Computed values

Within the study of adsorption in BEEF-vdW (on RPBE's structures), the (100) face of Ti$_4$C$_3$N (I4/mmm) (slab: large) is found to have a Bayesian error estimate σ for the adsorption energy of hydrogen (BEEF-vdW) of 0.11 eV. Within the study of adsorption in BEEF-vdW (on RPBE's structures), the (010) face of ZrGa$_2$Ge (Cmcm) (slab: large) is found to have a Bayesian error estimate σ for the adsorption energy of hydrogen (BEEF-vdW) of 0.07 eV, a BEEF-vdW ensemble standard deviation of the OH adsorption energy of 0.14 eV and a BEEF-vdW error estimate for the adsorption energy of H relative to that of OH of 0.12 eV. Within the study of adsorption in BEEF-vdW (on RPBE's structures), the (010) face of Nb$_2$NiSeS$_4$ (Cmcm) is found to have a Bayesian error estimate σ for the adsorption energy of hydrogen (BEEF-vdW) of 0.12 eV. The (001) surface of PdAuBi3 (P21/m) (slab: large) was studied in the study of adsorption in BEEF-vdW (on RPBE's structures), where its Bayesian error estimate σ for the adsorption energy of hydrogen (BEEF-vdW) equals 0.10 eV, its BEEF-vdW ensemble standard deviation of the CO adsorption energy equals 0.23 eV and its BEEF-vdW error estimate for the adsorption energy of H relative to that of CO equals 0.22 eV. The (310) face of Ti$_5$C$_4$N (I4/m) (slab: large) was studied in the study of adsorption in BEEF-vdW (on RPBE's structures), where its Bayesian error estimate σ for the adsorption energy of hydrogen (BEEF-vdW) equals 0.11 eV. The (001) face of Hf$_2$Zr$_4$Ru$_5$Pt$_2$ (I4/mmm) (slab: large) was studied in the study of adsorption in BEEF-vdW (on RPBE's structures), where its Bayesian error estimate σ for the adsorption energy of hydrogen (BEEF-vdW) equals 0.10 eV, its BEEF-vdW ensemble standard deviation of the OH adsorption energy equals 0.11 eV and its BEEF-vdW error estimate for the adsorption energy of H relative to that of OH equals 0.09 eV. The (311) face of ordered Ta$_{0.5}$Nb$_{0.5}$Si$_2$ (F222) (slab: large) was studied in the study of adsorption in BEEF-vdW (on RPBE's structures), where its Bayesian error estimate σ for the adsorption energy of hydrogen (BEEF-vdW) equals 0.12 eV. The (110) face of RhPdCu$_2$ZnAl$_3$ (P4mm) was studied in the study of adsorption in BEEF-vdW (on RPBE's structures), where its Bayesian error estimate σ for the adsorption energy of hydrogen (BEEF-vdW) equals 0.10 eV.